{"compound": "Al3InAs3Sb", "space_group": "P3m1, trigonal", "system": "As_In^{×}, 32-atom supercell", "method": "HSE03", "calculated largest eigenvalue gap in the neighborhood of the Fermi level [eV]": 0.558, "calculated HOMO-LUMO gap [eV]": 0.558}
{"compound": "FrCdI3", "space_group": "C2/m", "method": "PET-MAD-S 1.6 (machine-learned potential)", "V/N [A^3/atom]": 48.2}
{"compound": "Fe3Zr2Si", "space_group": "P63/mmc, hexagonal", "method": "DFT-r2SCAN", "V/N [A^3/atom]": 14.6}
{"compound": "CaOBr", "system": "sheet", "method": "SG4", "valence band maximum below the vacuum level [eV]": 7.19}
{"compound": "Gd2O3", "space_group": "Ia-3, cubic", "system": "Rh_Gd (site 1 of 2), 1 of 16 replaced", "method": "DFT-PBEsol", "lattice parameter a [Å]": 10.64, "average distance from the dopant site to its 6 nearest neighbors [Å]": 2.119, "ΔV_atom/V_atom [%]": -2.219}
{"compound": "Al2GaN3(100)", "space_group": "I-4m2, tetragonal", "system": "9.4 Å thin film", "method": "DFT (LDA)", "remark": "doubtful: it includes the strain energy of another functional's geometry", "surface energy per unit area [J/m^2]": 2.47}
{"compound": "ZrSeTe", "system": "Bi substituting for Se in a sheet, 1 in 12", "method": "PET-MAD-S 1.6 (machine-learned potential)", "ΔE_sub [eV]": 2.97}
{"compound": "GaCo4Y4(010)", "space_group": "C2/m, monoclinic", "system": "4.0 Å thin film", "method": "DFT-r2SCAN", "calculated VBM–CBM gap [eV]": 0.00}
{"compound": "IrRu4(10-11)", "space_group": "R-3m, rhombohedral", "system": "6.9 Å thin film", "method": "DFT (LDA)", "remark": "doubtful: it includes the strain energy of another functional's geometry", "surface energy per unit area [J/m^2]": 3.71}
{"compound": "ZnCoTi2(110)", "space_group": "P4/mmm, tetragonal", "system": "8.5 Å thin film", "method": "r2SCAN+rVV10", "density of electronic states g(E) within roughly 0.2 eV on either side of the Fermi level [states/eV per atom]": 0.731, "DOS spin polarization near EF [%]": 26.45, "maximum atom-resolved spin moment [Bohr magnetons]": 1.540}
{"compound": "Sc7Cl12", "space_group": "R-3", "system": "Zr substituting for Sc (6-fold site), 1 in 14", "method": "SevenNet-l3i5 (machine-learned potential)", "ΔE_sub [eV]": 1.29}
{"compound": "BaAl2Se2Te2", "space_group": "Cccm", "system": "P substituting for Se, 1 in 8", "method": "DFT-HSE06", "calculated largest eigenvalue gap in the neighborhood of the Fermi level [eV]": 1.370, "calculated HOMO-LUMO gap [eV]": 0.918, "net spin magnetisation per cell [Bohr magnetons]": 1, "maximum atom-resolved spin moment [Bohr magnetons]": 0.318}
{"compound": "Sr2CuGaO3S", "space_group": "P4/nmm", "system": "Sn substituting for Ga, 25% Sn", "method": "DFT-PBEsol", "calculated HOMO-LUMO gap [eV]": 0.000}
{"compound": "GaZnAgSe3", "space_group": "P1, triclinic", "method": "DFT-PBEsol", "remark": "doubtful: the gap is so narrow that the bands may be crossed or inverted", "calculated VBM–CBM gap [eV]": 0.02}
{"compound": "Zn2MgO3", "space_group": "Pm, monoclinic", "system": "V_O^{×} (site 2 of 6), 24-atom supercell, referenced to the pure elements", "method": "SCAN+rVV10", "remark": "doubtful: it includes the strain energy of another functional's geometry", "ΔEf [eV]": 4.82}
{"compound": "ZrScN2(110)", "space_group": "P4/mmm, tetragonal", "system": "11.3 Å thin film", "method": "DFT-HSE06", "density of electronic states g(E) within roughly 0.2 eV on either side of the Fermi level [states/eV per atom]": 0.228}